{"compound": "KMnTe2", "space_group": "I-4m2", "system": "(100) surface, 8.5 Å film", "method": "PBEsol", "mean density of states in a window of roughly ±0.2 eV centred on EF [states/eV per atom]": 0.322, "spin polarization near the Fermi level [%]": 67.87, "max. atomic spin moment ms [μB]": 3.878}